La2Y2Ge2O (I4/mmm, tetragonal) by GGA-PBEsol => density of states N(E) averaged over approximately EF ± 0.4 eV 0.759 states/eV per atom
CrRu3 (P63/mmc), (0001) surface, 4.2 Å film by GGA-PBEsol => density of states N(E) averaged over approximately EF ± 0.2 eV 1.147 states/eV per atom
TaFeB (10-10) surface (P-62m, hexagonal), 10.2 Å film by GGA-PBEsol => work function 3.93 eV
Co3Ga4 (C2/m, monoclinic) by r²SCAN => density of states N(E) averaged over approximately EF ± 0.4 eV 0.693 states/eV per atom
SnGeSe2S2 (P1) by TM (remark: doubtful: it includes the strain energy of another functional's geometry) => ΔE_mix vs. Pc GeSeS and Pc SnSeS 1.064 meV/atom
Sc3P2Bi (P63/mmc, hexagonal), point defect V_Sc⁰ (3-fold site), 36-atom cell, from the pure elements by GGA-PBEsol => ΔEf 3.46 eV
LaIrSbO6 (P312, trigonal), point defect F_i⁰, 27-atom cell, from the pure elements by SevenNet-l3i5 (machine-learned potential) => ΔEf -1.49 eV
YHfGe (P4/nmm, tetragonal), point defect Ti_Hf, 1 in 8 by GGA-PBEsol => density of states N(E) averaged over approximately EF ± 0.4 eV 0.837 states/eV per atom
CsMnBr3 (P63/mmc, hexagonal), point defect V_Br⁰, 30-atom cell by WC (remark: not the ground state) => net spin magnetisation per cell 29 μ_B, maximum site-projected spin moment 4.402 μ_B
MnRh2In (P4/mmm), neutral Rh-on-In antisite, under -1% of biaxial strain in the (001) plane, 32-atom cell by GGA-PBEsol => density of states N(E) averaged over approximately EF ± 0.4 eV 0.794 states/eV per atom, spin polarization near the Fermi level 46.35 %, net spin magnetisation per cell 33.17 μ_B, maximum site-projected spin moment 3.453 μ_B
Ag3O4 (P21/c, monoclinic) by r²SCAN (remark: doubtful: two programs disagree under PBEsol) => formation energy -0.14 eV atom⁻¹
BiSb5Se4S2Te3 (P1, triclinic) by HSE06+D3 (remark: doubtful) => hole conductivity effective mass (directional harmonic mean) 0.440 m_0
BaZrIr (100) surface (P4/nmm, tetragonal), 11.7 Å film by r2SCAN+SOC => work function 2.74 eV
Sc2N, (001) slab, about 7 Å thick, with Ti for the outermost Sc by PBEsol+SOC => work function 3.18 eV
HfGaF5 (C2/c, monoclinic), point defect Ta_Hf, 1 in 4 by GGA-PBEsol => net spin magnetisation per cell 1 μ_B
Ti2Pt6Cu3Ag (Cm, monoclinic) by rVV10 => density of states N(E) averaged over approximately EF ± 0.4 eV 0.431 states/eV per atom
Mg2AuSn (110) surface (P4/mmm, tetragonal), 9.2 Å film by r²SCAN => work function 3.73 eV
MgPdNiIn (F-43m, cubic), point defect Cu_Pd, 25% Cu by BLYP => density of states N(E) averaged over approximately EF ± 0.4 eV 0.501 states/eV per atom
Hf5ZrVSb2 (Amm2, orthorhombic) by WC => density of states N(E) averaged over approximately EF ± 0.4 eV 0.779 states/eV per atom
CaPbCu2As2F2 (Imma, orthorhombic) by PET-MAD-S 1.6 (machine-learned potential) => bulk modulus B 60 GPa
Ca2La2Ir (P2/m, monoclinic), point defect Pt_Ir, 1 in 6 by r²SCAN => density of states N(E) averaged over approximately EF ± 0.4 eV 0.940 states/eV per atom
Sr4SeSI4 (C2/m, monoclinic) by PET-OMAD-S+D3(BJ) (machine-learned potential) => bulk modulus B 24 GPa
In4P2AsSb (I-42m, tetragonal), point defect Si_As, 1 in 4 by r²SCAN => substitutional energy 1.63 eV
Ti8Al (001) surface (I4/mmm, tetragonal), 3.9 Å film by HSE03 => work function 3.62 eV